{"formula": "tetragonal Cu₂RhAl₃", "sg": "P4/mmm", "xc": "PET-OMAD-S (machine-learned potential)", "atomic volume [Å³/atom]": 13.0}
{"formula": "tetragonal Pt₃Ni₄Cu", "sg": "I4/mmm", "case": "at 10 GPa", "xc": "EAM (force field)", "atomic volume [Å³/atom]": 11.6}
{"formula": "cubic CuBC₄N₄", "sg": "P4̄3m", "case": "+2% biaxial strain in the (110) plane", "xc": "DFT (PBEsol)", "atomic volume [Å³/atom]": 15.6}
{"formula": "Ge2AlTaO6", "sg": "R-3", "case": "R-3 order with 100% unlike pairs", "xc": "r2SCAN+rVV10", "electron effective mass m* [m₀]": 1.53}
{"formula": "hexagonal Ni₂Cu₂InSn", "sg": "P6̄m2", "xc": "r2SCAN meta-GGA", "DOS within ~0.2 eV of E_F [states/eV per atom]": 0.331}
{"formula": "monoclinic In₂VF₆", "sg": "C2/m", "case": "spins ferromagnetic", "xc": "BEEF-vdW", "remark": "doubtful: it includes the strain energy of another functional's geometry", "E_f [eV per atom]": -2.48}
{"formula": "monoclinic Ni₄CoSn", "sg": "C2/m", "xc": "rVV10+SOC", "net spin moment [Bohr magnetons per atom]": 0.38}
{"formula": "tetragonal Cr₂FeGaN", "sg": "P4/mmm", "xc": "HSE06 hybrid DFT", "net spin moment [Bohr magnetons per atom]": 2.00}